formula & case & theory & remark & d_Cl-Al (new bond, product) [Å] \\
\hline
a-Al$_2$O$_3$ with an areal fluorine density of 7.2×10¹⁴ cm⁻² & ligand transfer F* + CCl4 → Cl* + CFCl3, which hands Cl to a top Al atom (originally bonded to 2 O and 2 F), 1.11 nm^2 surface supercell & r²SCAN+rVV10 & one patch of a glass that a learned potential made; the surface is metastable, as it has a lower form & 2.08 \\